DFT results

* neutral complex [TaF2(OH)3(H2O)] in water, octahedral coordination, spin singlet: ωB97M-V/SMD//B3LYP-D4 with 12 explicit outer waters Σq_IAO(outer H2O) 0.25 e
* aqueous [GeF3(OH)(H2O)2], octahedral, singlet: ωB97M-V/SMD//B3LYP-D4 with 12 explicit outer waters Σq_IAO(outer H2O) 0.30 e
* [Y(NH2OH)(H2O)7]³⁺(aq), square antiprismatic, singlet, ligand bound by 1 O on N, protonated at amine N; ligand, in any protonation state: hydroxylamine: ωB97M-V/SMD//B3LYP-D4 with 12 explicit outer waters Σq_IAO(outer H2O) 0.67 e
* aqueous [Ag(NH2OH)(H2O)2]⁺, trigonal planar, singlet, ligand bound by 1 amine N, protonated at O on N; ligand, in any protonation state: hydroxylamine: ωB97M-V/SMD//B3LYP-D4 with 12 explicit outer waters Σq_IAO(outer H2O) 0.28 e
* [Y(NH3)(OH)(H2O)6]2+ in water, triangular dodecahedron, spin multiplicity 1: ωB97M-V/SMD//B3LYP-D4 with 12 explicit outer waters Σq_IAO(outer H2O) 0.38 e
* [Ba(C5H7O2)(H2O)6]+ (solvent: water), dodecahedral, singlet, ligand bound by 2 carbonyl O; ligand, in any protonation state: acetylacetonate: ωB97M-V/SMD//B3LYP-D4 with 12 explicit outer waters Σq_IAO(outer H2O) 0.14 e
* neutral complex [Cu(CH2N5)2(H2O)3] in water, square pyramidal, doublet, ligand bound by 2 ring N; ligand, in any protonation state: 5-aminotetrazolate: ωB97M-V/SMD//B3LYP-D4 with 12 explicit outer waters Σq_IAO(outer H2O) -0.09 e
* aqueous [GeCl3(OH)3]²⁻, octahedral, singlet: ωB97M-V/SMD//B3LYP-D4 with 12 explicit outer waters Σq_IAO(outer H2O) -0.46 e
* aqueous [Ba(C2H4O7P2)(H2O)4]²⁻, capped trigonal prismatic, singlet, ligand bound by 3 phosphoryl O, protonated at alcohol O; ligand, in any protonation state: 1-hydroxyethane-1,1-diphosphonate: ωB97M-V/SMD//B3LYP-D4 with 12 explicit outer waters Σq_IAO(outer H2O) -0.64 e
* [Co(CN)(H2O)5]+ (solvent: water), octahedral, quartet, ligand bound by 1 C; ligand, in any protonation state: cyanide: ωB97M-V/SMD//B3LYP-D4 with 12 explicit outer waters Σq_IAO(outer H2O) 0.38 e
* aqueous species FeCl4⁻, tetrahedral, sextet: ωB97M-V/SMD//B3LYP-D4 with 12 explicit outer waters Σq_IAO(outer H2O) -0.12 e
* neutral complex [NbF4(OH)(H2O)] in water, octahedral coordination, spin singlet: ωB97M-V/SMD//B3LYP-D4 with 12 explicit outer waters (remark: a species often fell apart among outer waters) Σq_IAO(outer H2O) 0.29 e
* [MoF6]²⁻ anion in water, octahedral, S = 1: ωB97M-V/SMD//B3LYP-D4 with 12 explicit outer waters Σq_IAO(outer H2O) -0.31 e
* [Fe(H2NSO3)(H2O)5]2+ in water, octahedral, sextet, ligand bound by 1 sulfuryl O; ligand, in any protonation state: sulfamate: ωB97M-V/SMD//B3LYP-D4 with 12 explicit outer waters Σq_IAO(outer H2O) 0.76 e
* [CrF2(H2O)4]+ (solvent: water), octahedral coordination, spin quartet: ωB97M-V/SMD//B3LYP-D4 with 12 explicit outer waters Σq_IAO(outer H2O) 0.43 e
* aqueous species MoO3(C6H5O)⁻, tetrahedral, singlet, ligand bound by 1 phenolic O; ligand, in any protonation state: phenolate: ωB97M-V/SMD//B3LYP-D4 with 12 explicit outer waters Σq_IAO(outer H2O) -0.25 e